According to r2SCAN molecular dynamics, the recoil ejection of Mo from the surface of initially bare Mo(110), then modified (added H: 10.7 per nm²) (kick along the outward normal to the Mo atom, which has 10 Mo-Mo and 3 Mo-H bonds to the surface and lies 1.06 Å below the highest atom, 0.84 nm² cell at 0 K, one trajectory after a recoil of 8.651 eV) has a kinetic energy of the Mo along the normal (at 134.95 fs) of 0.93 eV, a kinetic energy of the Mo along the normal (at 176.72 fs) of 0.56 eV and a kinetic energy of the Mo along the normal (at 229.45 fs) of 0.39 eV.